DFT results

DFT-HSE06 run on CaMgSe2 in P-4m2 finished: calculated band gap = 3.5 eV
HSEsol run on Sr2AgZn in Fm-3m finished: calculated band gap = 0.0 eV